Relaxed structures from a DFT study of these cases:
- bulk polar (Pca21) Hf0.5Zr0.5O2; ordered alloy, stress-free
- bulk fcc Au; stress-free
- a shorted capacitor of polar (Pca21) Hf0.5Zr0.5O2 (001) between Au(111) electrodes; 8 cation planes thick, ordered alloy, fcc Au strained to fit the film, abrupt single-domain model

They can include metastable forms, forms that only their symmetry keeps from distorting, and reference structures, such as a clean host or a free molecule. Many lattices were held, and may come from another functional. Learned potentials proposed many of the starting structures, and made any amorphous part.

A periodic stack of film and electrode (50 Au, 24 Hf, 96 O and 24 Zr atoms), relaxed in r2SCAN+rVV10 with its third lattice vector free:
194
Lattice="5.2453 0 0 0.0046 15.1053 0 -0.1882 1.345 32.7157" pbc="T T T"
Hf 0.085 4.821 0.028
O 2.973 0.883 0.828
O 3.98 10.985 0.836
O 0.358 1.227 0.855
O 1.246 6.248 0.859
O 4.185 13.708 1.121
O 1.499 3.533 1.154
O 4.156 3.747 1.213
O 4.22 8.306 1.151
O 1.581 8.89 1.152
O 1.572 13.403 1.185
Hf 0.071 12.537 2.419
Zr 2.677 14.814 2.445
Hf 0.053 2.396 2.47
Zr 2.683 4.669 2.456
Hf 0.336 7.417 2.497
Zr 2.968 9.798 2.496
O 1.905 11.421 3.049
O 4.553 5.787 3.084
O 4.354 0.776 3.306
O 1.727 1.347 3.282
O 1.984 6.405 3.287
O 4.601 10.836 3.317
O 3.76 3.406 3.712
O 1.155 3.777 3.688
O 3.949 8.409 3.734
O 1.304 8.804 3.737
O 3.794 13.425 3.66
O 1.114 13.8 3.689
Zr 2.411 2.338 4.995
Hf 5.062 4.759 4.973
Zr 2.505 7.437 5.038
Hf 5.128 9.747 5.03
Zr 2.448 12.417 4.962
Hf 5.031 14.828 4.982
O 3.287 0.673 5.745
O 3.342 5.718 5.698
O 0.696 6.433 5.708
O 3.331 10.734 5.693
O 0.73 11.436 5.738
O 0.657 1.367 5.762
O 4.037 3.368 6.24
O 1.379 3.755 6.227
O 4.029 13.414 6.22
O 1.399 13.805 6.236
O 4.053 8.402 6.284
O 1.409 8.785 6.281
Hf 0.151 2.393 7.531
Zr 2.789 4.716 7.516
Hf 0.179 7.412 7.537
Zr 2.796 9.79 7.547
Hf 0.173 12.48 7.512
Zr 2.775 14.805 7.539
O 4.551 0.679 8.228
O 1.922 1.426 8.205
O 4.56 5.721 8.225
O 1.946 6.457 8.193
O 4.568 10.771 8.235
O 1.923 11.486 8.244
O 3.85 3.357 8.786
O 1.212 3.774 8.778
O 3.862 8.403 8.805
O 1.221 8.795 8.797
O 3.858 13.42 8.78
O 1.207 13.83 8.803
Hf 5.059 4.715 10.047
Hf 5.082 9.757 10.04
Zr 2.427 2.382 10.064
Zr 2.454 7.405 10.05
Zr 2.451 12.476 10.072
Hf 5.058 14.811 10.055
O 3.259 0.621 10.668
O 0.63 1.441 10.685
O 3.284 5.679 10.688
O 0.653 6.457 10.713
O 3.322 10.737 10.74
O 0.683 11.447 10.794
O 3.998 3.345 11.319
O 1.345 3.79 11.309
O 4.034 8.404 11.346
O 1.375 8.794 11.324
O 4.013 13.41 11.315
O 1.369 13.84 11.352
Zr 2.784 9.765 12.542
Hf 0.176 2.405 12.573
Zr 2.786 4.734 12.568
Hf 0.186 7.393 12.565
Hf 0.174 12.479 12.568
Zr 2.812 14.868 12.588
O 2.02 1.564 13.028
O 4.664 0.588 13.066
O 4.609 5.648 13.131
O 1.996 6.537 13.142
O 1.97 11.523 13.209
O 4.5 10.794 13.408
O 1.263 3.832 13.847
O 3.939 13.408 13.826
O 3.884 3.33 13.85
O 3.851 8.394 13.891
O 1.247 8.833 13.876
O 1.241 13.851 13.899
Hf 5.023 4.691 15.034
Zr 2.462 12.565 15.012
Zr 2.402 2.382 15.063
Zr 2.411 7.375 15.115
Hf 5.053 9.673 15.069
Hf 5.014 14.899 15.065
O 0.442 1.692 15.244
O 3.046 15.535 15.177
O 3.16 5.537 15.428
O 0.47 6.599 15.418
O 0.867 11.387 15.575
O 3.889 13.445 16.344
O 3.909 3.333 16.435
O 1.23 3.907 16.416
O 3.93 8.39 16.443
O 3.751 10.939 16.377
O 1.274 8.891 16.451
O 1.274 13.745 16.464
O 2.064 1.651 17.23
Hf 0.043 12.22 17.256
O 4.687 15.62 17.254
Hf 0.184 2.331 17.407
Hf 0.148 7.242 17.399
Zr 2.798 14.941 17.397
Zr 2.753 4.847 17.478
O 2.097 6.728 17.463
Zr 2.675 9.746 17.678
O 4.638 5.484 17.758
O 1.451 11.153 18.164
Au 2.478 13.426 19.654
Au 5.075 13.819 19.668
Au 5.101 8.643 19.764
Au 1.604 3.593 19.894
Au 4.137 11.211 19.858
Au 4.225 2.252 20.025
Au 1.53 0.86 20.073
Au 1.452 6.311 20.186
Au 4.094 5.079 20.303
Au 2.485 8.854 20.314
O 1.787 12.508 21.599
Au 0.903 10.659 22.084
Au 3.387 15.754 22.29
Au 0.654 2.206 22.416
Au 0.726 14.386 22.398
Au 3.229 3.634 22.496
Au 0.638 5.06 22.548
Au 3.36 6.675 22.451
Au 0.768 7.939 22.495
Au 3.72 12.665 22.525
Au 3.643 9.612 22.634
Au 0.145 12.644 24.602
Au 2.56 14.284 24.586
Au 5.057 15.773 24.632
Au 2.411 2.158 24.659
Au 0.183 9.662 24.741
Au 2.693 11.186 24.687
Au 5.025 3.621 24.796
Au 2.4 5.139 24.788
Au 5.051 6.602 24.802
Au 2.59 8.096 24.767
Au 4.328 14.159 26.802
Au 1.605 15.713 26.826
Au 4.492 11.187 26.887
Au 1.776 12.732 26.851
Au 4.149 2.065 26.959
Au 4.151 5.155 27.044
Au 1.635 6.729 27.019
Au 4.378 8.23 27.029
Au 1.865 9.708 26.985
Au 1.534 3.63 27.079
Au 0.699 1.817 29.09
Au 3.484 12.647 29.111
Au 0.759 14.04 29.126
Au 3.289 15.49 29.072
Au 3.396 3.693 29.199
Au 0.754 5.42 29.2
Au 3.54 9.799 29.221
Au 0.934 11.29 29.183
Au 3.424 6.834 29.298
Au 0.868 8.319 29.309
O 0.695 1.873 31.238
O 3.346 3.02 31.25
O 0.673 5.015 31.347
O 3.331 14.995 31.311
O 0.905 9.497 31.395
O 3.555 10.367 31.397
O 3.59 7.269 32.122
O 1.048 12.539 32.132
Hf 4.245 1.479 32.288
Zr 1.622 3.381 32.269
Zr 2.527 8.95 32.454
Hf -0.078 10.919 32.488
Zr 2.57 13.734 32.656
